DFT results

When the tetragonal YMg₅(101) surface (#123) (film thickness 10.0 Å) is calculated with r2SCAN, the γ_surf is 0.94 J/m^2.